First-principles data

The (10-2) surface of YBO3 (P21/c) was studied in r²SCAN+rVV10, where its surface energy equals 1.09 J/m2.
Within r²SCAN+rVV10, a (10-13) slab of Ti-Ni-Zn compound Ti3NiZn2 (P-3m1) is found to have a surface energy of 2.16 J/m2.